Computed values

## wurtzite Al0.75Sc0.25N with Ca on 2.08% of the cation sites and Zr on 2.08% of the cation sites, stress-free, one quasi-random Al34Sc12ZrCaN48 cell
r2SCAN+rVV10 results
volumetric mass density: 3.418 g/cm3
effective frequency of polar phonons polarised perpendicular to c: 613 1/cm
effective frequency of polar phonons polarised along c: 503 1/cm

## non-crystalline InGaZnO4, O atom (bonded to 1 Ga and 3 Zn; 2.59 Å from the defect) at an O vacancy (charge +2; the missing O was bonded to 2 Ga and 1 Zn; nearest metals Ga at 1.6 Å, Zn at 1.9 Å, Zn at 2.5 Å, Ga at 2.8 Å and Zn at 3.1 Å)
LAK on r2SCAN geometries results
remark: such values missed their lab check; a learned potential made the glass; includes a lasting rearrangement of the glass
NQCC C_Q for ¹⁷O: 1.83 MHz